r²SCAN run on Y2PdAu in Amm2 finished: volume-normalised absorption cross-section of a small spherical particle in water over 400–700 nm = 27 μm²/μm³, volume-normalised absorption cross-section of a small spherical particle in water over 700–1350 nm = 6.4 μm²/μm³
r2SCAN+rVV10 run on HfTe in #129 finished: volume-normalised absorption cross-section of a small spherical particle in water over 400–700 nm = 11 μm²/μm³, volume-normalised absorption cross-section of a small spherical particle in water over 700–1350 nm = 7.8 μm²/μm³
r²SCAN run on Ta₃Si in #82 finished: volume-normalised absorption cross-section of a small spherical particle in water over 400–700 nm = 12 μm²/μm³, volume-normalised absorption cross-section of a small spherical particle in water over 700–1350 nm = 4.2 μm²/μm³
r2SCAN+rVV10 run on ordered HgTe₀.₅Se₀.₅ in #115 finished: volume-normalised absorption cross-section of a small spherical particle in water over 400–700 nm = 12 μm²/μm³, volume-normalised absorption cross-section of a small spherical particle in water over 700–1350 nm = 3.0 μm²/μm³
r²SCAN run on Mg₈RhIn₅ in #82 finished: volume-normalised absorption cross-section of a small spherical particle in water over 400–700 nm = 9.0 μm²/μm³, volume-normalised absorption cross-section of a small spherical particle in water over 700–1350 nm = 2.0 μm²/μm³
r²SCAN run on SrPtGa3 in I4mm finished: volume-normalised absorption cross-section of a small spherical particle in water over 400–700 nm = 25 μm²/μm³, volume-normalised absorption cross-section of a small spherical particle in water over 700–1350 nm = 3.8 μm²/μm³
r²SCAN run on ThIr in #63 finished: volume-normalised absorption cross-section of a small spherical particle in water over 400–700 nm = 11 μm²/μm³, volume-normalised absorption cross-section of a small spherical particle in water over 700–1350 nm = 5.9 μm²/μm³
r²SCAN run on LaOs₂Al₂B in #123 finished: volume-normalised absorption cross-section of a small spherical particle in water over 400–700 nm = 16 μm²/μm³, volume-normalised absorption cross-section of a small spherical particle in water over 700–1350 nm = 7.3 μm²/μm³
r²SCAN run on Li3Pd2Ga3 in R3m finished: volume-normalised absorption cross-section of a small spherical particle in water over 400–700 nm = 30 μm²/μm³, volume-normalised absorption cross-section of a small spherical particle in water over 700–1350 nm = 2.0 μm²/μm³
r²SCAN run on BaAuSn₂Ge in #107 finished: volume-normalised absorption cross-section of a small spherical particle in water over 400–700 nm = 13 μm²/μm³, volume-normalised absorption cross-section of a small spherical particle in water over 700–1350 nm = 4.1 μm²/μm³
r2SCAN+rVV10 run on Ca₂LaSb₂ in #164 finished: volume-normalised absorption cross-section of a small spherical particle in water over 400–700 nm = 9.6 μm²/μm³, volume-normalised absorption cross-section of a small spherical particle in water over 700–1350 nm = 6.4 μm²/μm³
r²SCAN run on ThGe₂ in #65 finished: volume-normalised absorption cross-section of a small spherical particle in water over 400–700 nm = 13 μm²/μm³, volume-normalised absorption cross-section of a small spherical particle in water over 700–1350 nm = 5.1 μm²/μm³
r²SCAN run on ReFeP in #62 finished: volume-normalised absorption cross-section of a small spherical particle in water over 400–700 nm = 10 μm²/μm³, volume-normalised absorption cross-section of a small spherical particle in water over 700–1350 nm = 2.1 μm²/μm³
r²SCAN run on VFe₆Co in #123 finished: volume-normalised absorption cross-section of a small spherical particle in water over 400–700 nm = 11 μm²/μm³, volume-normalised absorption cross-section of a small spherical particle in water over 700–1350 nm = 4.4 μm²/μm³
r²SCAN run on tetragonal Ni₃P finished: volume-normalised absorption cross-section of a small spherical particle in water over 400–700 nm = 18 μm²/μm³, volume-normalised absorption cross-section of a small spherical particle in water over 700–1350 nm = 5.4 μm²/μm³
r²SCAN run on MgPt₄CuGa₂ in #166 finished: volume-normalised absorption cross-section of a small spherical particle in water over 400–700 nm = 23 μm²/μm³, volume-normalised absorption cross-section of a small spherical particle in water over 700–1350 nm = 5.4 μm²/μm³
r²SCAN run on La₂Pd₃PtIn₂ in #156 finished: volume-normalised absorption cross-section of a small spherical particle in water over 400–700 nm = 24 μm²/μm³, volume-normalised absorption cross-section of a small spherical particle in water over 700–1350 nm = 5.7 μm²/μm³
r²SCAN run on Fe₂AlB₂ in #127 finished: volume-normalised absorption cross-section of a small spherical particle in water over 400–700 nm = 13 μm²/μm³, volume-normalised absorption cross-section of a small spherical particle in water over 700–1350 nm = 3.9 μm²/μm³
r²SCAN run on Sr₂Rh₃AgSn₄ in #115 finished: volume-normalised absorption cross-section of a small spherical particle in water over 400–700 nm = 32 μm²/μm³, volume-normalised absorption cross-section of a small spherical particle in water over 700–1350 nm = 5.9 μm²/μm³
r²SCAN run on Ba2Au3Zn6 in P-62m finished: volume-normalised absorption cross-section of a small spherical particle in water over 400–700 nm = 20 μm²/μm³, volume-normalised absorption cross-section of a small spherical particle in water over 700–1350 nm = 4.6 μm²/μm³
r²SCAN run on Zr₆AgTe₂ in #189 finished: volume-normalised absorption cross-section of a small spherical particle in water over 400–700 nm = 15 μm²/μm³, volume-normalised absorption cross-section of a small spherical particle in water over 700–1350 nm = 4.8 μm²/μm³
r²SCAN run on Sc₃NiPd₂ in #123 finished: volume-normalised absorption cross-section of a small spherical particle in water over 400–700 nm = 27 μm²/μm³, volume-normalised absorption cross-section of a small spherical particle in water over 700–1350 nm = 7.7 μm²/μm³
r²SCAN run on Cs₂TlF₆ in #225 finished: volume-normalised absorption cross-section of a small spherical particle in water over 400–700 nm = 14 μm²/μm³, volume-normalised absorption cross-section of a small spherical particle in water over 700–1350 nm = 3.9 μm²/μm³
r²SCAN run on Ti₂V₃Si₄ in #14 finished: volume-normalised absorption cross-section of a small spherical particle in water over 400–700 nm = 15 μm²/μm³, volume-normalised absorption cross-section of a small spherical particle in water over 700–1350 nm = 5.5 μm²/μm³
r²SCAN run on YCu₂As₂O₄Te₂ in #12 finished: volume-normalised absorption cross-section of a small spherical particle in water over 400–700 nm = 9.2 μm²/μm³, volume-normalised absorption cross-section of a small spherical particle in water over 700–1350 nm = 8.8 μm²/μm³
r²SCAN run on Ni2Zn in P-3m1 finished: volume-normalised absorption cross-section of a small spherical particle in water over 400–700 nm = 21 μm²/μm³, volume-normalised absorption cross-section of a small spherical particle in water over 700–1350 nm = 4.3 μm²/μm³
r²SCAN run on Eu₂ZnP₂ in #36 finished: volume-normalised absorption cross-section of a small spherical particle in water over 400–700 nm = 6.8 μm²/μm³, volume-normalised absorption cross-section of a small spherical particle in water over 700–1350 nm = 5.6 μm²/μm³
r²SCAN run on ScPtGaAl in #36 finished: volume-normalised absorption cross-section of a small spherical particle in water over 400–700 nm = 16 μm²/μm³, volume-normalised absorption cross-section of a small spherical particle in water over 700–1350 nm = 5.1 μm²/μm³
r²SCAN run on Li3Pd4Sb in I4/mmm finished: volume-normalised absorption cross-section of a small spherical particle in water over 400–700 nm = 23 μm²/μm³, volume-normalised absorption cross-section of a small spherical particle in water over 700–1350 nm = 6.0 μm²/μm³
r2SCAN+rVV10 run on PtTe₅ in #12 finished: volume-normalised absorption cross-section of a small spherical particle in water over 400–700 nm = 18 μm²/μm³, volume-normalised absorption cross-section of a small spherical particle in water over 700–1350 nm = 2.7 μm²/μm³
r²SCAN run on Zr₂Pt₃CuSi₄ in #115 finished: volume-normalised absorption cross-section of a small spherical particle in water over 400–700 nm = 12 μm²/μm³, volume-normalised absorption cross-section of a small spherical particle in water over 700–1350 nm = 5.6 μm²/μm³
r²SCAN run on TaRu in #65 finished: volume-normalised absorption cross-section of a small spherical particle in water over 400–700 nm = 8.7 μm²/μm³, volume-normalised absorption cross-section of a small spherical particle in water over 700–1350 nm = 4.4 μm²/μm³